First-principles data

Si diffusion along the Σ5 (001) twist grain boundary in bcc W
functional: r²SCAN
remark: this method missed its lab check
migration barrier of the Si interstitial or interstitialcy (along [310]): 1.89 eV
migration barrier of the Si interstitial or interstitialcy (along [-130]): 1.89 eV